DFT results

* (01-12)-oriented Cr2O3 with a clean surface, top Cr atom (originally bonded to 5 O) carrying 1 CH3COO (the surface has 1 H on its O atoms), surface area of 1.32 nm² per cell: r2SCAN+rVV10 QTAIM charge of the Cr atom 1.86 e, total Bader charge on the ligands -0.69 e, outward atomic displacement of Cr 0.10 Å, minimum Cr-surface bond length 1.91 Å, number of unbroken bonds between the Cr atom and the surface 5
* Zn7MgSe8 in No. 216, Cr_{Mg} defect, ordered alloy: r²SCAN chromium Bader net charge at a total defect charge of +2 1.27 e, chromium Bader net charge at a total defect charge of +1 1.25 e, chromium Bader net charge at a total defect charge of 0 1.11 e, chromium Bader net charge at a total defect charge of -1 0.81 e
* Ge4Se3S in No. 2, Cr_{Ge} defect, chemically ordered alloy, 2i lattice site, coordination shell of 1 S and 2 Se with mean radius 2.53 Å: r2SCAN+rVV10 chromium Bader net charge at a total defect charge of +1 1.21 e, chromium Bader net charge at a total defect charge of 0 1.09 e, chromium Bader net charge at a total defect charge of -1 0.94 e